DFT results

AlIn4BAs6 (space group P3m1) | PET-OMAD-S (machine-learned potential) | lowest optical phonon at the zone centre (negative if imaginary) 28.18 cm⁻¹
1T''-NbTe2, +0.8% biaxial strain in the (001) plane | optB86b-vdW | density of states within about 0.2 eV of the Fermi level 0.427 states/eV per atom
Ga3Fe (space group P42/mnm) | DFT (PBEsol) (remark: doubtful) | mean electron mass 0.95 m_e
Al2Pt (space group Fm-3m), on the lattice of PtIn2 | MS2 | density of states within about 0.2 eV of the Fermi level 0.446 states/eV per atom | mean Fermi velocity 9.409 10⁵ m/s
ordered Sn0.5Ge0.25Si0.25O2 (space group Cmm2), -1.5% biaxial strain in the (010) plane | DFT (PBEsol) | energy relative to the unstrained cell 9.518 meV/atom | mean in-plane stress, positive in tension -9.627 GPa
ordered Mg0.5Cd0.5S (space group P3m1), +0.5% uniaxial strain along [1-100] | DFT (r2SCAN) | calculated band gap 2.5 eV
Zn2CaP2 (space group P-3m1), +3% biaxial strain in the (10-10) plane | PBE0 | calculated band gap 1.9 eV
ordered SrTe0.75Se0.25 (space group Pm-3m) | HSE06@PBE | calculated smallest direct gap 2.530 eV
LaSnAlTiO6 (space group F-43m), -1.2% uniaxial strain along [001] | PET-OMAD-S (machine-learned potential) | energy relative to the unstrained cell 1.363 meV/atom | uniaxial stress, positive in tension -3.197 GPa
SnSi2Ge3 (space group Imm2), -1% uniaxial strain along [010] | hybrid DFT (HSE06) | calculated band gap 0.9 eV
PbSiN2 (space group P-6m2) | DFT (PBEsol) (remark: doubtful: it includes the strain energy of another functional's geometry) | energy of formation 1.0 eV/atom
ZrZnI6 (space group R3), +1.5% shear strain between [11-20] and [1-100] | DFT-LDA (remark: doubtful) | mean electron mass 0.54 m_e
Ruddlesden–Popper TiLaKO4 | DFT (r2SCAN) (remark: without LO-TO splitting) | top optical phonon 881 cm-1
Sb2Te3, two-dimensional (2D) nanosheet, -1.5% biaxial strain in its plane | DFT (PBE) | lowest optical phonon at the zone centre (negative if imaginary) 45.02 cm⁻¹
Y2La4O9 (space group C2/m) | PET-OMAD-S (machine-learned potential) (remark: doubtful: it relaxed to a cell whose proportions differ from the given one's by over 8%) | volume 15 Å³/atom
ordered In0.5Al0.5P (space group P3m1), +1% biaxial strain in the (0001) plane | DFT (PBE) (remark: without LO-TO splitting) | top optical phonon 418 cm-1